Simulation summary

Compound  Symmetry  Case  Functional  Remark  Harmonic mean of the directional hole effective masses [m₀]
TiSi3O8  R3m  +3.38% shear strain between [0001] and [1-100]  PBE  -  1.456
monoclinic InAl2GaPAs3  Pm, #6  +1.5% (001) biaxial strain, out-of-plane dimension fixed  RPBE  doubtful  0.177